DFT results

formula  symmetry  theory  calculated E_gap [eV]
trigonal ScInGa2O6  P3m1, no. 156  PBEsol  1.95